DFT results

| formula | space group | functional | refractive index at 589 nm (perpendicular to the bc plane) | refractive index at 589 nm (along c) | refractive index at 589 nm (along b) |
|---|---|---|---|---|---|
| NaLa2AgSe4 | P2/m | r2SCAN+rVV10 shifted to the HSE06 gap | 2.67 | 2.82 | 2.83 |